Simulation summary

When AcSbOS2 in P4/nmm, tetragonal is calculated with r2SCAN + SOC, the valence spin splitting is 0.00 meV, the valence spin splitting coefficient α is 0.00 eV Å, the conduction spin splitting is 0.00 meV and the conduction spin splitting coefficient α is 0.00 eV Å.